{"formula": "Hf2WS2Se4", "sg": "P3m1", "case": "-2.4% uniaxial strain along [1-100]", "xc": "rev-vdW-DF2", "calculated band gap Eg [eV]": 0.00}